Simulation summary

With HISS, we obtain for a threefold-coordinated C atom with one dangling bond and three Si neighbours, near the interface between SiO2 and 4H-SiC(11-20) (0.9 Å into the 4H-SiC from interface 1) (remark: one site in one model; the same calculation in HSE06 failed its lab check) an E_t − E_v (0/-1), 4H-SiC of 2.33 eV.